Calculated properties

compound; method; shortest nearest-neighbor distance across the interface [Å]; dipole-induced potential shift at the interface [eV]
film of Ti5Te4(110) on Ge2Sb2Te5(0001); r2SCAN+rVV10; 2.93; -0.34